## aminated monoclinic HfO2(001), with 3.8 bridging NH2 and 3.8 bridging OH per nm², Mo(CO)6 adsorbed, 1.06 nm² cell
transition-state theory on optB88-vdW//r2SCAN+rVV10 results
remark: not checked against measurements; the slab has a lower form
Arrhenius E$_{a}$ for molecular desorption at 250 °C: 0.55 eV
base-10 logarithm of the rate constant for desorption of the intact molecule in s⁻¹ at 150 °C: 10.3
base-10 logarithm of the rate constant for desorption of the intact molecule in s⁻¹ at 250 °C: 11.6
base-10 logarithm of the rate constant for desorption of the intact molecule in s⁻¹ at 350 °C: 12.5
base-10 logarithm of the rate constant for desorption of the intact molecule in s⁻¹ at 450 °C: 13.0

## amorphous SiO$_{2}$ with 4.1 OH per 100 Å² of surface, HfCl4 adsorbed on a full inhibitor layer of (dimethylamino)dimethyl(octyl)silane (bound by SiMe2(nOct)(NMe2) + H* → SiC10H23* + C2H7N; 2.8 per nm²), 1.45 nm² cell
transition-state theory on optB88-vdW//r2SCAN+rVV10 results
remark: not checked against measurements; one patch of a glass that a learned potential made; the slab has a lower form; with estimated vibrations
Arrhenius E$_{a}$ for molecular desorption at 250 °C: 0.71 eV
base-10 logarithm of the rate constant for desorption of the intact molecule in s⁻¹ at 150 °C: 8.0
base-10 logarithm of the rate constant for desorption of the intact molecule in s⁻¹ at 250 °C: 9.7
base-10 logarithm of the rate constant for desorption of the intact molecule in s⁻¹ at 350 °C: 10.7

## bare TiN(100) surface, MoCl5 adsorbed on a full inhibitor layer of acetone (bound by acetone → C3H5O* + ½ H2; 3.4 per nm²), 1.78 nm² cell
transition-state theory on rev-vdW-DF2//r2SCAN+rVV10 results
remark: not checked against measurements; with estimated vibrations
Arrhenius E$_{a}$ for molecular desorption at 400 °C: 1.99 eV
base-10 logarithm of the rate constant for desorption of the intact molecule in s⁻¹ at 250 °C: 0.0
base-10 logarithm of the rate constant for desorption of the intact molecule in s⁻¹ at 400 °C: 4.3
base-10 logarithm of the rate constant for desorption of the intact molecule in s⁻¹ at 550 °C: 7.1